First-principles data

Calculations on a sheet of ScGe2SbS5 (P3m1) (2 layers) with r2SCAN meta-GGA (remark: doubtful) yield a vacuum work function of 6.6 eV. Calculations on Pb replacing In (next to 1 In, 1 S and 2 Se) in a sheet of ordered In0.75Ga0.25Se0.75S0.25 (x_Pb = 8.33%) with DFT (PBEsol) yield a vacuum work function of 4.8 eV. Calculations on a (110)-oriented film of ScAu2In (around 7 angstroms thick, outermost gold swapped out for lithium) with DFT (PBEsol) yield a vacuum work function of 3.8 eV. Calculations on the neutral Te vacancy in a sheet of SiTe2 (supercell of 36 atoms) with vdW-DF-C09 yield a vacuum work function of 4.9 eV. Calculations on the (11-20) face of Bh-ordered CoPt (5.4 Å slab) with DFT (PBEsol) yield a vacuum work function of 5.0 eV. Calculations on a (11-20)-oriented film of Si3C (around 8 angstroms thick, outermost silicon swapped out for tin) with revPBE yield a vacuum work function of 3.9 eV. Calculations on P substituting for Te (3-fold site) in a sheet of Sb2Te3 (8.33% P) with HSE06 hybrid DFT (remark: doubtful) yield a vacuum work function of 5.3 eV. With DFT (PBE), we obtain for a (0001)-oriented film of Zr3CN (approximately 10 Å thick) a vacuum work function of 4.5 eV. Calculations on the (11-20) face of ScBC (P63/mmc, #194) (7.3 Å slab) with DFT-LDA yield a vacuum work function of 3.7 eV. Calculations on the (110) face of PtNiGeSi (P4mm, #99) (4.7 Å slab) with DFT (PBEsol) yield a vacuum work function of 4.9 eV. Calculations on a (001)-oriented film of WNbSi4 (around 12 angstroms thick, outermost silicon swapped out for germanium) with DFT (PBEsol) yield a vacuum work function of 4.3 eV. With r2SCAN meta-GGA, we obtain for the (110) surface of B2 LuAu (Pm-3m) (14.8 Å film) a vacuum work function of 3.6 eV. Calculations on the (001) face of MoCo2B4 (Immm, #71) (18.5 Å slab) with DFT (PBEsol) yield a vacuum work function of 5.1 eV. With rev-vdW-DF2, we obtain for a free-standing 2D crystal of NbWMoS6 (Cm, #8) (thickness of 2 layers) a vacuum work function of 6.1 eV. With r2SCAN meta-GGA, we obtain for the (11-20) face of δ1-MoN (7.1 Å slab) a vacuum work function of 4.3 eV. As measured, MoN (phase not stated) has a work function of 5.33 eV (capacitor top electrode material). With DFT (PBEsol), we obtain for a (001) film of Fe2NiO3 (about 13 Å thick, with Co for the outermost Fe) a vacuum work function of 3.9 eV. Calculations on the (001) face of AlW2 (Fmmm, #69) (19.6 Å slab) with BLYP yield a vacuum work function of 4.8 eV. With DFT (PBEsol), we obtain for the (001) face of W2MoSi6 (C222, #21) (19.9 Å slab) a vacuum work function of 4.3 eV. With AM05, we obtain for a (10-10)-oriented film of Ru (around 12 angstroms thick, outermost ruthenium swapped out for iron) a vacuum work function of 4.7 eV. Calculations on the (001) face of osbornite (TiN) (4.2 Å slab) with DFT (PBE) yield a vacuum work function of 2.6 eV. In experiments on TiN (Fm-3m), the work function is 3.75 eV. With DFT (PBE), we obtain for the (100) face of AuBiTe4 (P2/m, #10) (5.9 Å slab) a vacuum work function of 4.9 eV. Calculations on a free-standing 2D crystal of NbW3S4Se4 (Cm, #8) (layer number N = 1) with rev-vdW-DF2 yield a vacuum work function of 5.7 eV. With DFT (PBEsol), we obtain for the (0001) face of A-type Ce2O3 (5.9 Å slab) a vacuum work function of 2.6 eV. In experiments on Ce2O3 (phase not stated), the work function is 3.21 eV (1700 K, effective work function, thermionic emission). With DFT (PBEsol), we obtain for the (110) face of NbO (Pm-3m, #221) (6.9 Å slab) a vacuum work function of 3.1 eV. With DFT (PBE), we obtain for the (001) face of Li2MnCoAs2 (P-4m2, #115) (6.2 Å slab) (remark: doubtful) a vacuum work function of 2.9 eV. With revPBE, we obtain for the (111) surface of Mn (Fm-3m) (18.2 Å film) (remark: doubtful) a vacuum work function of 4.9 eV. Experimentally, Mn (bcc) has a work function of 4.1 eV. With DFT (PBE), we obtain for the (110) face of cubic Heusler Mn3Ge (8.0 Å slab) (remark: doubtful) a vacuum work function of 4.5 eV. With PBE+D3(BJ), we obtain for the (110) face of B2 AuMg (9.2 Å slab) a vacuum work function of 4.2 eV. Calculations on the (010) face of PtGe2 (Pnnm, #58) (12.4 Å slab) with DFT (PBE) yield a vacuum work function of 4.7 eV. Calculations on the (001) face of δ′-Ti2N (8.8 Å slab) with DFT-LDA yield a vacuum work function of 3.4 eV. With r2SCAN meta-GGA, we obtain for the (100) face of Hf3Si2 (P4/mbm, #127) (10.5 Å slab) a vacuum work function of 3.8 eV. Calculations on a neutral Ga vacancy in a sheet of GaSe (36-atom cell) with DFT (PBEsol) yield a vacuum work function of 5.7 eV.